crystal & symmetry & system & functional & remark & result \\
\hline
cubic Nb3Cu & Pm-3n & on the lattice of Nb3Au & PBEsol & - & Poisson's ratio (Hill average) 0.314; longitudinal speed of sound in a polycrystal 5.137 km/s; transverse speed of sound in a polycrystal 2.678 km/s; elastic Debye temperature 344.7 K \\
monoclinic MnFePdNi & P2/m & - & PBEsol & not the ground state & Poisson's ratio (Hill average) 0.304; longitudinal speed of sound in a polycrystal 5.508 km/s; transverse speed of sound in a polycrystal 2.925 km/s; elastic Debye temperature 419.2 K \\
cubic Sc4NO3 & Pm-3m & - & r2SCAN & - & Poisson's ratio (Hill average) 0.225; longitudinal speed of sound in a polycrystal 9.131 km/s; transverse speed of sound in a polycrystal 5.442 km/s; elastic Debye temperature 805.3 K \\
tetragonal InSbS2 & P4/mmm & - & r2SCAN & doubtful & Poisson's ratio (Hill average) 0.366; transverse speed of sound in a polycrystal 1.863 km/s; elastic Debye temperature 218.9 K \\